First-principles data

With r2SCAN, we obtain for Si(111)/WSi<sub>2</sub>(110) heterointerface with Al atoms occupying Si sites (1.95×10¹⁴ per cm²) (remark: the contact is strongly strained; an idealized interface; this method failed its lab check) an impurity energy at the interface relative to the Si interior of -1.30 eV, an energy of segregation to the interface from within WSi<sub>2</sub> of -0.39 eV and an energy to move the dopant from the silicon interior to the WSi<sub>2</sub> interior of -0.91 eV. Calculations on substitutional Zr on the Ti site at the C54-TiSi<sub>2</sub>(311)/Si(111) interface (1.3×10¹⁴ per cm²) with HSE06 (remark: the contact is strongly strained; an idealized interface; the same calculation in r2SCAN failed its lab check) yield a segregation energy referenced to the C54-TiSi<sub>2</sub> interior (negative favours the interface) of -0.19 eV. Calculations on Si(001)/MoSi<sub>2</sub>(110) heterointerface with As atoms occupying Si sites (1.12×10¹⁴ per cm²) with r2SCAN (remark: the reference site may not be converged; an idealized interface; this method failed its lab check) yield an impurity energy at the interface relative to the Si interior of -0.92 eV, an energy of segregation to the interface from within MoSi<sub>2</sub> of -1.47 eV and an energy to move the dopant from the silicon interior to the MoSi<sub>2</sub> interior of 0.55 eV. Calculations on O_i at the C49-TiSi<sub>2</sub>(021)/Si(110) interface (1.19×10¹⁴ per cm²) with HSE06 (remark: another sort of site lies lower; the contact is strongly strained; an idealized interface; the same calculation in r2SCAN failed its lab check) yield an impurity energy at the interface relative to the Si interior of -1.53 eV, a segregation energy referenced to the C49-TiSi<sub>2</sub> interior (negative favours the interface) of -3.41 eV and a dopant partition energy in C49-TiSi<sub>2</sub> relative to the interior of silicon of 1.88 eV. With HSE06, we obtain for substitutional Sb on Ge or Si sites at the Ge/Si(110) interface (1.59×10¹⁴ per cm²) an impurity energy at the interface relative to the Si interior of 0.02 eV, an impurity energy at the interface relative to the Ge interior of 0.02 eV and a solute energy difference (germanium interior minus silicon interior) of 0.00 eV. With HSE06, we obtain for O interstitial at the TiGe<sub>2</sub>/Ge interface with TiGe<sub>2</sub>(010) ∥ Ge(001) (1.24×10¹⁴ per cm²) (remark: another sort of site lies lower; the contact is strongly strained; an idealized interface; the same calculation in r2SCAN failed its lab check) an impurity energy at the interface relative to the Ge interior of -2.05 eV, an energy of segregation to the interface from within TiGe<sub>2</sub> of -1.99 eV and an energy to move the dopant from the germanium interior to the TiGe<sub>2</sub> interior of -0.06 eV. Calculations on substitutional La on the Ti site at the C54-TiSi<sub>2</sub>(111)/Si(001) interface (1.12×10¹⁴ per cm²) with r2SCAN (remark: a lone dopant may differ; an idealized interface; this method failed its lab check) yield a segregation energy referenced to the C54-TiSi<sub>2</sub> interior (negative favours the interface) of -4.57 eV and a ΔΦ<sub>Bn</sub> (doped − undoped) of -0.08 eV. With r2SCAN, we obtain for Se in place of N at the interface of Pt(001) on GaN(0001) (0.71×10¹⁴ per cm²) (remark: the reference site may not be converged; an idealized interface; this method failed its lab check on Si and Ge) an energy of segregation to the interface from within GaN of -2.02 eV.